DFT results

r²SCAN gives KNa2Au3P2 (R-3m) a G_Hill of 12.45 GPa, an E_Hill of 33.35 GPa, an elastic modulus C11 of 45.93 GPa, an elastic modulus C12 of 26.71 GPa, an elastic modulus C13 of 25.06 GPa and an elastic modulus C33 of 70.26 GPa.
Stillinger-Weber (force field) predicts that Cd2Zn2Hg2S3Se3 (Cm) has a G_Hill of 28.12 GPa, an E_Hill of 73.40 GPa, a max. Γ phonon freq. (computed cell) of 416.8 cm-1, a mixing energy relative to Cd2Hg4S3Se3 and Cd2Zn4S3Se3 in the Cm structure of 7.850 meV per atom, a polycrystalline Poisson's ratio ν (Hill average) of 0.305 and a longitudinal acoustic velocity (polycrystalline average) of 4.047 km s⁻¹.
GGA-PBEsol predicts that lead(II) metasilicate (Pm-3m) has a G_Hill of 130.3 GPa, an E_Hill of 326.6 GPa, an elastic modulus C11 of 305.7 GPa, an elastic modulus C12 of 177.7 GPa, an elastic modulus C44 of 208.9 GPa and a polycrystalline Poisson's ratio ν (Hill average) of 0.253. As measured, PbSiO3 (amorphous) has a Young's modulus of 44.08 GPa.
PET-OMat-S (machine-learned potential) gives SnGe2SeTe2 (Cm) a G_Hill of 17.37 GPa, an E_Hill of 43.46 GPa, a polycrystalline Poisson's ratio ν (Hill average) of 0.251, a longitudinal acoustic velocity (polycrystalline average) of 3.008 km s⁻¹, a polycrystalline shear wave velocity of 1.735 km s⁻¹ and an elastic Debye temperature θ_D of 187.4 K.
LDA gives TiOsRuSi (F-43m) a G_Hill of 146.7 GPa, an E_Hill of 377.6 GPa, an elastic modulus C11 of 526.1 GPa, an elastic modulus C12 of 179.9 GPa and an elastic modulus C44 of 131.3 GPa.
GFN1-xTB (tight binding) predicts that Ga4PAs2Sb (I-4) has a G_Hill of 29.21 GPa, an E_Hill of 75.33 GPa, an elastic modulus C11 of 86.90 GPa, an elastic modulus C12 of 46.12 GPa, an elastic modulus C13 of 46.04 GPa and an elastic modulus C33 of 85.98 GPa.
PET-OMAD-S (machine-learned potential) predicts that Na3LiBe4Sb4 (I4mm) has a G_Hill of 17.33 GPa, an E_Hill of 43.65 GPa, a max. Γ phonon freq. (computed cell) of 467.7 cm-1, a mixing energy relative to NaBeSb and LiBeSb in the P4/nmm structure of 10.70 meV per atom, a polycrystalline Poisson's ratio ν (Hill average) of 0.260 and a longitudinal acoustic velocity (polycrystalline average) of 3.630 km s⁻¹.
GGA-PBEsol predicts that Hf5ZrN4O6 (Cm) has a G_Hill of 77.44 GPa, an E_Hill of 204.4 GPa and a polycrystalline Poisson's ratio ν (Hill average) of 0.320.
PET-OMat-S (machine-learned potential) predicts that MgSc2N (P63/mmc) has a G_Hill of 35.83 GPa, an E_Hill of 92.54 GPa, an elastic modulus C11 of 161.3 GPa, an elastic modulus C12 of 57.73 GPa, an elastic modulus C13 of 23.90 GPa and an elastic modulus C33 of 139.7 GPa.
PET-OMat-S (machine-learned potential) predicts that MnFe2Ni (P-6m2) has a G_Hill of 107.0 GPa, an E_Hill of 255.5 GPa, an elastic modulus C11 of 305.7 GPa, an elastic modulus C12 of 89.07 GPa, an elastic modulus C13 of 38.54 GPa and an elastic modulus C33 of 310.6 GPa.
PET-OMAD-S (machine-learned potential) gives Lu4Te2SeS (P2/m) a G_Hill of 26.33 GPa, an E_Hill of 69.75 GPa, a max. Γ phonon freq. (computed cell) of 312.3 cm-1, a polycrystalline Poisson's ratio ν (Hill average) of 0.325, a longitudinal acoustic velocity (polycrystalline average) of 3.289 km s⁻¹ and a polycrystalline shear wave velocity of 1.676 km s⁻¹.
MACE-MPA-0 (machine-learned potential) gives Zn3S2Te (P63mc) a G_Hill of 21.70 GPa, an E_Hill of 57.22 GPa, an elastic modulus C11 of 80.22 GPa, an elastic modulus C12 of 40.39 GPa, an elastic modulus C13 of 31.06 GPa and an elastic modulus C33 of 109.9 GPa.